cubic AlSb | the relaxation of a second structure type (r²SCAN+rVV10) | DFT bandgap shift ΔE$_{g}$ on going to the rocksalt phase: -1.44 eV | volume change on transformation to the rock-salt structure: -20.3 %
wurtzite CuI | the relaxation of a second structure type (r²SCAN) | DFT bandgap shift ΔE$_{g}$ on going to the rocksalt phase: -1.72 eV | volume change on transformation to the rock-salt structure: -14.7 %
zinc-blende MgTe | the relaxation of a second structure type (r²SCAN) | DFT bandgap shift ΔE$_{g}$ on going to the rocksalt phase: -2.11 eV | volume change on transformation to the rock-salt structure: -22.1 %
wurtzite LiBr (space group No. 186) | the relaxation of a second structure type (r²SCAN) | DFT bandgap shift ΔE$_{g}$ on going to the rocksalt phase: 0.23 eV | volume change on transformation to the rock-salt structure: -17.8 %